SevenNet-l3i5 (machine-learned potential) gives tetragonal Cr1 Mn3 Mo1 V1 (I4/mmm, no. 139) (remark: doubtful: the cell and its end members may not have kept one structure) an energy of mixing from VCr2Mn3 and VMo2Mn3 in the P4/mmm structure of -39.86 meV/atom.